{"compound": "Au4CoRu4", "space_group": "I4/mmm, no. 139", "system": "-3.6% biaxial strain in the (100) plane, other dimensions held", "method": "HSE06 hybrid DFT", "remark": "doubtful", "energy relative to the unstrained structure [meV atom⁻¹]": 49.82, "average of the two in-plane principal stresses (tension taken as positive) [GPa]": -15.74}
{"compound": "Bi6OsO12", "space_group": "R-3, no. 148", "method": "r2SCAN meta-GGA", "ΔEf [eV atom⁻¹]": -1.25}